Simulation summary

| compound | space group | case | functional | result |
|---|---|---|---|---|
| Bi2Ge0.25Mn0.75Te4 | R-3m | configurationally random alloy | r2SCAN+rVV10 | net spin moment 0.00 μB/atom; volume above Vegard's law -0.1 % |
| Cu2Cd0.75Fe0.25GeSe4 | I-42m | random alloy | DFT (r2SCAN) | net spin moment 0.00 μB/atom |
| (GdxY1−x)2Ti2O7 (x = 0.625) | Fd-3m | configurationally random alloy | DFT (r2SCAN) | net spin moment 0.00 μB/atom |
| Lu0.375Gd0.625TaO4 | P2/c | random alloy | DFT (r2SCAN) | net spin moment 0.00 μB/atom |
| LaTixSc1−xO3 (x = 0.625) | Pnma | configurationally random alloy | r2SCAN+U | net spin moment 0.00 μB/atom |
| (MgxMn1−x)2Si (x = 0.619) | Fm-3m | configurationally random alloy | DFT (r2SCAN) | net spin moment 0.00 μB/atom |
| (FexRh1−x)2O3 (x = 0.25) | R-3c | configurationally random alloy | r2SCAN+U | net spin moment 0.00 μB/atom |
| Mg(VxAl1−x)2O4 (x = 0.875) | I4_1/a | configurationally random alloy | r2SCAN+U | net spin moment 0.00 μB/atom |